Crystal & Symmetry & System & Theory & Remark & Result \\
\hline
Br1 O3 Rb1 & R3m & at the lattice parameters of CsO₃Br & r2SCAN & without LO-TO splitting & highest Γ-point phonon frequency 790 cm-1 \\
In1 Li2 Pb1 & Fm3̄m & (001) biaxial strain, ε = +3% & PBEsol & doubtful: the k-mesh, or the interpolation on it, may be too coarse & density of states within about 0.2 eV of the Fermi energy 0.369 states/eV per atom; mean magnitude of the group velocity on the Fermi surface 10.22 10⁵ m/s \\
AuMn & Pm-3m & on the lattice of VMn & r2SCAN & - & total magnetic moment per atom 1.86 μ_B/atom \\
CuPt-ordered In2PAs & R3m & +1% uniaxial strain along [0001] & PET-MAD-S 1.6+D3(BJ) (machine-learned potential) & - & average volume per atom 26.8 Å³/atom \\
Co1 Hf1 La2 O6 & Fm3̄m & - & HSE06 & not the ground state & theoretical band gap 0.00 eV \\
W3ZrSe8 & Pmm2 & +1% uniaxial strain along [001] & LDA & - & theoretical band gap 0.00 eV \\
Re1 S1 Te1 & R3m & - & r²SCAN+D3(BJ) & - & density of states within about 0.2 eV of the Fermi energy 0.754 states/eV per atom; mean magnitude of the group velocity on the Fermi surface 3.105 10⁵ m/s \\
Ca1 O6 Sr1 Ti2 & I4̄2m & uniaxial strain ε = +1% along [110] & r2SCAN & - & cell parameter a 5.466 Å; lattice parameter c 7.820 Å; ρ 4.542 g cm⁻³; average nearest-neighbor distance ⟨d_NN⟩ 2.066 Å; minimum first-shell distance around Ca 2.467 Å; longest center-to-vertex distance in the Ca coordination polyhedron 2.733 Å \\
B1 N2 Sc1 & P6̄m2 & at the lattice parameters of AlBN₂ & vdW-DF2 & - & density of states within about 0.2 eV of the Fermi energy 0.401 states/eV per atom; mean magnitude of the group velocity on the Fermi surface 2.365 10⁵ m/s \\
Co1 Ni3 Si8 & Pmmm & uniaxial strain ε = +1.2% along [001] & PBEsol & - & E_strained − E_unstrained 1.156 meV per atom; stress along the uniaxial loading direction (positive for tension) 2.322 GPa \\
Mg1 O3 Zn2 & Cc & uniaxial strain ε = -1.5% along [001] & MACE-MPA-0 (machine-learned potential) & - & E_strained − E_unstrained 0.993 meV per atom; stress along the uniaxial loading direction (positive for tension) -1.716 GPa \\
N5 Ti1 Zr4 & R3̄m & - & PET-OMat-S (machine-learned potential) & - & average volume per atom 11.6 Å³/atom \\
Ag1 Cl6 Cs2 Sc1 & Fm3̄m & - & WC & - & theoretical E_g^dir 3.331 eV \\
C1 Ge2 Hf1 Si2 & P3m1 & - & PBE & - & density of states within about 0.2 eV of the Fermi energy 0.408 states/eV per atom \\
B2 ScRu & - & - & PET-OMAD-S (machine-learned potential) & - & bulk modulus B 141 GPa \\
B20 RuGe & P2₁3 & (111) biaxial strain, ε = -1% & PBEsol & - & E_strained − E_unstrained 3.666 meV per atom; average in-plane stress (tensile positive) -4.135 GPa \\